Calculations on hexagonal ZrNiGa in P6̄2m, hexagonal with hybrid DFT (HSE06) (remark: not checked against measurements; the lattice has imaginary phonons at 295 K in one or more functionals) yield a ρ₀λ product along a (constant mean free path approximation) of 243 ×10⁻¹⁶ Ω m², a product of bulk resistivity and electron mean free path for current along c, with constant mean free path of 9.04 ×10⁻¹⁶ Ω m² and a direction-averaged ρ₀λ product (constant mean free path approximation) of 25.2 ×10⁻¹⁶ Ω m².
With optB88-vdW//rev-vdW-DF2, we obtain for COOH* → COH* + O* on Ni(111) (remark: not checked against measurements) a ΔE_rxn (species adsorbed separately) of -0.23 eV.